Simulation summary

crystal, symmetry, method, result
LiSb(BO₃)₂, "P2₁/c, monoclinic", r²SCAN, number of electrons in occupied 2p states per O atom 5.0; occupied O 2p band centre relative to the VBM -2.86 eV
ZrCu5Zn7, Imm2, r²SCAN, C11 191 GPa; C12 87.2 GPa; C13 89.3 GPa; C22 229 GPa; C23 68.0 GPa; C33 231 GPa